Computed values

## pristine hexagonal La2O3(0001), C atom (in C2H5S; bonded to 2 H, C and S) of reacted EtSH (split into C2H5S (on La) and H (on O)), adsorption density 0.83 nm⁻²
HSE06 ΔSCF on r2SCAN+rVV10 geometries results
remark: its lab check passed, but had no case like this; other products may be lower; a little less sure, as it converged slowly
C 1s core ionization energy (relative to the vacuum level of the surface with no adsorbate, calibrated using one experimental peak): 289.56 eV

## baddeleyite (ZrO2), substitutional Mg on the Zr site paired with substitutional Ta on the Zr site, charge 0, spin 1/2, about C1 symmetry, nucleus: Zr with 7 O at 2.03 to 2.27 Å, 2.2 Å from the atom with the most spin
PBEsol on HSE06 geometries results
remark: this charge is never the stable one; the isotropic part lacks core polarization
⁹¹Zr dipolar hyperfine term T (A∥ = a_iso + 2T): 0.41 MHz

## HfZrO4 in Pc, Al on Zr's site next to F on O's site, polar orthorhombic phase, Hf and Zr in alternate (001) planes, charge -1, spin 1/2, on the O site with 1 Hf and 2 Zr at a mean 2.11 Å, about C1 symmetry, nucleus: O with 2 Zr at 2.11 to 2.31 Å and 2 Hf at 2.13 to 2.18 Å, 2.31 Å from the atom with the most spin
r2SCAN on HSE06 geometries results
remark: in a test radical the isotropic part was over 25% off the all-electron value
isotropic part of the ¹⁷O hyperfine tensor: -13.7 MHz
anisotropic part b of the ¹⁷O hyperfine interaction (A∥ = a_iso + 2b): -6.33 MHz

## ZrC (zirconium carbide) in Fm-3m, cubic, dissolved W, rich limits from the elemental reference phases or the onset of spontaneous vacancy formation, neglecting secondary compound phases
r²SCAN results
remark: not checked against measurements
activation energy for interstitial diffusion at equilibrium under Zr-rich conditions, referenced to the most stable site: 8.96 eV
activation energy for interstitial diffusion at equilibrium under C-rich conditions, referenced to the most stable site: 10.10 eV

## SiH3Br* → SiH2Br* + H* elementary reaction on Si-terminated ZrSi2 ((021) facet, axes c < a < b)
rev-vdW-DF2 results
remark: not checked against measurements
ΔEr (each adsorbed species calculated separately): -1.24 eV

## formation of Rh(CH2CHCH)(CO)2* and H* from Rh(CH2CHCH2)(CO)2* on the Al/Rh-terminated RhAl(110) slab with Al preadsorbed at an areal density of 15.8 nm⁻², slab cell with a surface area of 1.01 nm²
harmonic transition-state theory on rev-vdW-DF2 results
remark: this method missed its lab check on clean surfaces' barriers; the surface itself rearranges; may be too fast, as any rise to the separated fragments isn't counted
decadic logarithm of the forward rate coefficient in s⁻¹ at 200 °C: -5.1
decadic logarithm of the forward rate coefficient in s⁻¹ at 300 °C: -1.9
decadic logarithm of the forward rate coefficient in s⁻¹ at 400 °C: 0.3
log10 of the probability of reaction per surface impingement from the gas at 300 °C: -3.2

## MgZnSe2 in P-4m2, interstitial Ni, an ordered alloy
HSE06 results
remark: a lower state may be missing; this method missed its lab check on levels
free-to-bound emission linewidth at room temperature (hole capture in charge state 0): 0.40 eV

## HfB2 (hafnium boride) in P6/mmm, hexagonal, substitutional La on the Hf site, rich limits from the elemental reference phases or the onset of spontaneous vacancy formation, neglecting secondary compound phases
r²SCAN results
remark: not checked against measurements; may not be converged with the cell's size
defect formation energy of dissolved La, Hf-rich chemical potentials, bulk La reference: 4.80 eV
defect formation energy of dissolved La, B-rich chemical potentials, bulk La reference: 1.59 eV